Computed values

crystal	space group	theory	incompressibility [GPa]
BaRu2Ge2	Fddd	r2SCAN	104
Nb6InSn	Pm-3	PBE	159
KNi$_{4}$Al$_{2}$As$_{2}$	P4/mmm	r2SCAN	60
LiAuSe	Fddd	r2SCAN+rVV10	38
calcite-type GaBO3	R-3c	PBE	184
potassium aluminum molybdate	P-3m1	r2SCAN+rVV10	50
LaNd2Ta3O12	Cmc21	r2SCAN+rVV10	142
GdYZr$_{3}$N$_{5}$	R3m	r2SCAN	220